Formula  Space group  System  Theory  Remark  Net moment [μB/atom]
Cs$_{2}$AgTiF$_{6}$  Fm$\bar{3}$m, no. 225  on the lattice of Rb2AgTiF6  r2SCAN+rVV10  -  0.1
HfCrSb2  P-3m1  +2% biaxial strain in the (0001) plane  rSCAN  -  0.0
NiFe$_{2}$  Fm$\bar{3}$m, no. 225  -  vdW-DF-C09  -  2.1
Y$_{2}$MnAlO$_{6}$  P4/mmm, no. 123  -  LDA  doubtful  0.2
AgFeAsCl  R3m, no. 160  -  GGA-PBEsol  not the ground state  0.3
CrS2  P-3m1  -  optB88-vdW  -  0.7
TiMnO$_{3}$-II  -  -  GGA-PBEsol  not the ground state  1.0
Co$_{4}$InGe$_{3}$  R3, no. 146  -  optB88-vdW  -  0.1
Zr$_{2}$WVO$_{8}$  Cmmm, no. 65  -1.5% biaxial strain in the (001) plane, other dimensions held  GGA-PBEsol  -  0.2
FeNi$_{2}$B$_{3}$  C2/m, no. 12  +2.25% shear strain between [100] and [010]  GGA-PBE  -  0.1
Sr$_{2}$CdFeO$_{4}$  I4/mmm, no. 139  -0.8% biaxial strain in the (100) plane  GGA-PBEsol  -  0.4
Ni$_{4}$PbO$_{8}$  R$\bar{3}$m, no. 166  -  PBE+U  -  0.2
ZnCr2O4  Fd-3m  spins ferromagnetic  GGA-PBEsol  -  0.9
CaSrFeBiO6  F-43m  at 4 GPa  optB86b-vdW  -  0.3
H2MnFeO4  Pmc21  -  GGA-PBEsol  -  0.1
Fe$_{2}$RhCo  Cmmm, no. 65  -  r2SCAN+rVV10  -  2.2